With TM, we obtain for Mn2PdNi9 [P4/mmm] (remark: doubtful: it includes the strain energy of another functional's geometry) a formation energy per atom of -0.07 eV/atom.

With r²SCAN, we obtain for Al1 Au1 Se2 [I-42d] a formation energy per atom of -0.57 eV/atom.

With PET-MAD-S 1.6 (machine-learned potential), we obtain for Mg2Si (dimagnesium silicide) [P-62m] a formation energy per atom of -0.12 eV/atom. As measured, Mg2Si (cubic, Fm-3m) has a formation enthalpy of -63.59 kJ/mol.

With r²SCAN, we obtain for Cu1 F6 Ni1 [R-3] (remark: doubtful) a formation energy per atom of -1.79 eV/atom.

With LDA, we obtain for Hg1 S3 Sn2 [I4/mmm] (remark: doubtful: it includes the strain energy of another functional's geometry) a formation energy per atom of -0.37 eV/atom.

With MACE-MPA-0 (machine-learned potential), we obtain for Co1 Mn1 Ni8 Pt4 [P-1] a formation energy per atom of -0.07 eV/atom.

Calculations on a 2D sheet of Bi1 Se1 Sn1 [P3m1] (1 ML) with HSE06 (remark: doubtful: it includes the strain energy of another functional's geometry) yield a formation energy per atom of -0.16 eV/atom.

With GGA-PBEsol, we obtain for Pb4MgSe3S2 [P1] a formation energy per atom of -0.67 eV/atom.

Calculations on Ge1 Ir1 Se1 [P21] with SCAN (remark: doubtful: it includes the strain energy of another functional's geometry) yield a formation energy per atom of -0.46 eV/atom.

Calculations on Ge1 S1 Se3 Sn1 [P3m1] with HSE06+D3(BJ) yield a formation energy per atom of -0.33 eV/atom.

With GGA-PBEsol, we obtain for Al1 Ga1 Li1 Sc2 [Pmc21] a formation energy per atom of -0.36 eV/atom.

With GGA-PBEsol, we obtain for Cd3 S1 Se1 Te1 [Imm2] a formation energy per atom of -0.50 eV/atom.

With GGA-PBEsol, we obtain for Al4 Ca2 In1 Pt3 [P-4m2] a formation energy per atom of -0.81 eV/atom.

Calculations on Rh8Al [I4/mmm] with vdW-DF2 (remark: doubtful: it includes the strain energy of another functional's geometry) yield a formation energy per atom of -0.07 eV/atom.

Calculations on Br6 Cd1 In1 Tl1 [P312] with GGA-PBEsol yield a formation energy per atom of -0.97 eV/atom.

With vdW-DF-cx, we obtain for Ti1 V3 [Cmcm] (remark: doubtful: it includes the strain energy of another functional's geometry) a formation energy per atom of 0.06 eV/atom.